Computed values

With DFT-PBEsol, we obtain for a two-dimensional structure of NiFeO4 a density of states within about 0.2 eV of the Fermi energy of 0.355 states/eV per atom, a spin polarization P close to the Fermi level of -100 % and a max. atomic spin moment ms of 1.697 μB.